Computed values

1. Sc3Ru2Zn in #123: r2SCAN resistivity at 300 K (a) 11 μΩ cm, resistivity at 300 K (c) 12 μΩ cm
2. orthorhombic lanthanum dititanate in #36, hole transport: HSE06 + spin-orbit coupling Seebeck coefficient at 300 K (doping 1e+18 per cm³) 702 μV/K, Seebeck coefficient at 300 K (doping 1e+19 per cm³) 504 μV/K, Seebeck coefficient at 300 K (doping 1e+20 per cm³) 305 μV/K, Seebeck coefficient at 300 K (doping 1e+21 per cm³) 109 μV/K